Fe9Co2Pt [P4/mmm] / PBEsol / cell length a: 4.020 Å / c: 8.565 Å
Y$_{4}$Sb$_{3}$Bi [#221] / PBEsol / V/N: 28.9 Å^3/atom